First-principles data

MoTe2, sheet, two layers, turned 180°, Te over Te
functional: PBEsol
calculated E_g (direct): 1.136 eV

LaScTa2O8 [I-4]
functional: PBEsol
electron band mass: 3.49 m_0